1. the reaction NiCl2(g) + 15/4 SiH3Cl(g) → NiSi2(s) + 1/2 SiCl4(g) + 5/4 SiHCl3(g) + 5 H2(g): RPBE//rev-vdW-DF2 (remark: this method missed its lab check, putting depositions too far uphill) electronic reaction energy -3.41 eV, reaction free energy with each gas at 1 bar (200 °C) -4.03 eV, reaction free energy with each gas at 1 bar (300 °C) -4.13 eV, reaction free energy with each gas at 1 bar (400 °C) -4.24 eV
2. amorphous InGaZnO4, Ga atom (bonded to 4 O; 2.37 Å from the defect) at interstitial H (charge +1; as a hydroxyl; nearest metals Ga at 2.4 Å, Ga at 2.6 Å, In at 2.7 Å, In at 2.8 Å and In at 2.8 Å): r2SCAN (remark: not checked against measurements; a learned potential made the glass; without the cell's charged background, about 0.2 eV higher per unit of positive charge; with the core hole its sign may differ) initial-state Ga 1s binding-energy shift (relative to its element's mean in the defect-free film) 0.20 eV, initial-state Ga 1s binding-energy shift (relative to the same atom without the defect) 0.46 eV
3. aqueous cleavage of the Si-O bond of Si(OH)-O at a corner of the prism Si6O9, on the edge between its two triangles, whose other corners bear H (a cluster model of SiO2) by HF with H3O⁺, 3 further explicit waters, etchant at 1 mol/L, its parts already together, associative path: ωB97M-V/C-PCM//B3LYP-D4 (remark: this method missed its lab check; the change with temperature is unreliable) log10 of the Eyring rate per bond in s⁻¹ (80 °C, 1 mol/L of preassociated etchant) 0.1
4. α-cristobalite SiO2(101) with 4.9 single Si-OH groups per nm², reaction O-Sn(NMe2)3* + O → O-Sn(NMe2)2(NMeCH2)* + OH (hydrogen abstraction by a radical; following O-H* + Sn(NMe2)4 → O-Sn(NMe2)3* + HNMe2; the grafted Sn is bonded to one O of the surface), 1.63 nm² cell: r²SCAN+rVV10 (remark: not checked against measurements) reaction energy (from the separated reactants to the separated products, at the best site found) -0.71 eV
5. m-hafnium oxide, Na substituting for Hf, net spin 3 μB at charge +2 and 2 μB at charge +1: HISS (remark: the spin is unsure; the same atoms are lower as another defect; the host also self-traps holes; such values missed their lab check) vertical photoionization energy (hole release from charge +2) 2.37 eV
6. amorphous Al2O3 with 7.2 OH/nm², MoCl5 adsorbed on a full inhibitor layer of hexafluoroacetylacetone (enol) (bound by Hhfac + OH* → C5HO2F6* + H2O; 2.7 per nm²), less one molecule per cell,, 1.11 nm² cell, gas at 10 Pa: transition-state theory on rev-vdW-DF2//r²SCAN+rVV10 (remark: not checked against measurements; one patch of a glass that a learned potential made; the slab has a lower form; with estimated vibrations) log10 of the equilibrium fractional coverage by the intact molecule, ignoring reactions (400 °C) -9.9
7. pristine copper (111) substrate, O atom (in O2; bonded to O, and to 2 Cu of the surface) of reacted O3 (split into O2 (on Cu) and O (on Cu)), coverage 1.14 per nm²: r²SCAN+rVV10 (remark: other products may be lower) bond length O-O 1.45 Å, shortest bond length O-Cu (to the surface) 1.95 Å, longest bond length O-Cu (to the surface) 1.96 Å, height above the adsorbate-free surface's top heavy atom 1.5 Å
8. gaseous MnMe(CO)4⁺, quartet, cation of: tetracarbonyl(methyl)manganese: PBE0-D3(BJ)//ωB97X-D3(BJ) (remark: a ground state's spin is unsure) electronic energy of the doublet relative to the quartet 0.01 eV, electronic energy of the sextet relative to the quartet 0.14 eV
9. symmetric Σ5 [001] tilt grain boundary on the (310) plane of CsCl-type RuAl containing Ni in place of Ru, 3.55 solute atoms per nm²: r2SCAN (remark: the solute's site lies off the boundary plane) shortest Ni-Al distance 2.51 Å, shortest Ni-Ru distance 2.93 Å, shortest Ni-Ni distance 2.98 Å, Bader charge of the Ni solute -1.12 e, expansion normal to the boundary, relative to the clean one 0.00 Å
10. the reaction SiH2F* → SiHF* + H* on Ni-terminated δ-Ni2Si(100) (axes b < a < c): r²SCAN+rVV10//rev-vdW-DF2 (remark: not checked against measurements) reaction energy (each species adsorbed separately) 0.41 eV
11. 4H-SiC (P63mc) with Sb on 1.56% of the Si sites (7.6×10²⁰ cm⁻³), periodic array of neutral dopants, site beside 4 C (hexagonal), at the undoped r2SCAN lattice, site symmetry 3m, no spin-orbit coupling: LAK on r²SCAN geometries (remark: not checked against measurements; another form is close in energy, and other methods may prefer it) Fermi level above the conduction band edge (undoped host with as many electrons in rigid bands) 0.284 eV, density of states at the Fermi level (undoped host with as many electrons in rigid bands) 5.8e+21 per eV per cm³
12. one adsorbed Co atom on a (0001)-oriented Ru substrate compressed by 3% along both in-plane directions: PBEsol (remark: the same calculation in r2SCAN+rVV10 missed its lab check on metal adatoms) adsorption energy from the free atom (negative if bound) -4.635 eV